crystal	symmetry	system	functional	remark	result
(041) W2NbB surface	Cmcm	-	DFT (PBEsol)	-	surface energy per unit area 3.9 J/m2
(0001) Bi2Ti2N surface	R-3m	-	vdW-DF-cx	-	surface energy per unit area 0.2 J/m2
NaBC7	Pm	-	DFT (r2SCAN)	-	bulk modulus B 112 GPa
Cd3Te2Se	Cc	-	r²SCAN+rVV10	-	density ρ 5.73 g/cm3; decomposition energy (negative if stable) 7 meV/atom; atomisation energy per atom 2.52 eV atom⁻¹
CuFeSiS4	I-4	-	DFT (r2SCAN)	-	maximum local magnetic moment 3.53 Bohr magnetons; magnetization 0.00 T; energy of the lowest non-ferromagnetic order relative to the ferromagnetic state -63 meV per magnetic atom
Ca6Si3O13H2	P-1	-	DFT (r2SCAN)	-	Eb (hydrogenic donor) 129.82 meV; aB* of a hydrogen-like donor 6.1 angstrom; ε_static (point-charge screening) 9.6
(0001) TiInS2 surface	R-3m	slab: large	RPBE	-	energy of hydrogen adsorption with the revised Perdew–Burke–Ernzerhof (RPBE) functional 0.56 eV; RPBE Ead(OOH) 3.63 eV; RPBE-calculated ΔE_ads(H) − ΔE_ads(OOH) -3.06 eV
(211) Fe9LaSi4 surface	I4/mcm	-	DFT (r2SCAN)	-	surface energy per unit area 2.0 J/m2
TlZrHfB2	P-3m1	-	DFT (r2SCAN)	-	E_f -0.6 eV atom⁻¹
Cu3AgO4	P2/m	-	hybrid DFT (HSE06)	-	average volume per atom 12 Å^3/atom
ScFeOs2Al2	P-3m1	(11-21) surface	DFT (r2SCAN)	-	surface energy per unit area 2.2 J/m2
Mn15FeV4N20	P4/m	-	DFT (r2SCAN)	-	shear modulus 133 GPa; modulus of elasticity in tension 331 GPa
Al9Ba2	R-3c	-	DFT (r2SCAN)	-	signed spin polarisation of the current (majority +, minority −) 0.00 %; lowest plasma frequency ωp along any direction 2.95 eV; ωp (maximum over directions) 4.67 eV; ρλ 26.7 10⁻¹⁶ Ω m²; best-axis ρλ product 17.1 10⁻¹⁶ Ω m²; resistivity times electron mean free path along the axis where the product is largest 37.1 10⁻¹⁶ Ω m²
SnGa2O4	Ama2	-	hybrid DFT (HSE06)	-	calculated smallest valence-to-conduction band separation at the same k-point 4.22 eV; calculated E_gap with SO coupling 4.15 eV
RuZn8Mg31O40	P4/m	-	DFT (r2SCAN)	-	calculated bandgap 1.7 eV
Na3AlO3	C2/m	(11-1) surface	DFT (r2SCAN)	-	ionization potential 4.2 eV
ordered Cd0.125Zn0.875P2	C2	-	DFT (r2SCAN)	-	E_f -0.3 eV atom⁻¹
(21-30) Mo3N4 surface	P63/m	-	DFT (r2SCAN)	-	vacuum work function 5.0 eV
LiInO2	R-3m	(0001) surface	DFT (r2SCAN)	-	ionization potential 4.6 eV
SrLa8Zr7N16	P-1	(103) surface	DFT (r2SCAN)	-	surface energy per unit area 0.9 J/m2
Ca3Ag8PdV16O48	P4	(001) surface	DFT (r2SCAN)	perhaps lowered by a distortion	surface energy per unit area 0.8 J/m2
ZnK6As2Te	R-3m	-	hybrid DFT (HSE06)	-	calculated bandgap 1.6 eV
(001) CoTc3 surface	Pmmn	-	DFT (r2SCAN)	-	surface energy per unit area 2.7 J/m2
GaKGe4Se10	I-4	-	r²SCAN+rVV10	-	average volume per atom 35 Å^3/atom
(001) TaZrN surface	P4/nmm	sites: 1	RPA, on RPBE's structures	-	adsorption energy of CO in the random phase approximation -0.44 eV
MgB2O4 (magnesium metaborate)	P21	-	hybrid DFT (HSE06)	-	calculated smallest valence-to-conduction band separation at the same k-point 8.64 eV
ordered Mg0.5Zn0.5As	Pca21	-	r²SCAN+rVV10	-	density ρ 4.87 g/cm3; decomposition energy (negative if stable) 77 meV/atom; atomisation energy per atom 2.78 eV atom⁻¹
BaRu2B2	I4/mmm	face: (0 0 1)	DFT (r2SCAN)	-	average surface energy γ_avg of the Wulff particle 1.27 J/m2; percentage of total facet area from the dominant form in the equilibrium morphology 40 %; Wulff shape flatness 2.03; elongation of the equilibrium crystal shape 1; equilibrium crystal shape (ECS) sphericity Ψ 0.86; formation energy at a particle size of 5 nm -0.164 eV atom⁻¹
SnCdRhLi	P63mc	-	r²SCAN+rVV10	-	average volume per atom 18 Å^3/atom
Au2PdBa2	Cmcm	-	DFT (r2SCAN)	-	density ρ 8.66 g/cm3; decomposition energy (negative if stable) 14 meV/atom; atomisation energy per atom 3.75 eV atom⁻¹; DOS(EF) 0.32 per eV per atom
(100) CsCl-type osmium monosilicide surface	-	-	DFT (r2SCAN)	-	vacuum work function 4.6 eV
Be3ZnSe4	Pm	-	r²SCAN+rVV10	-	bulk modulus B 77 GPa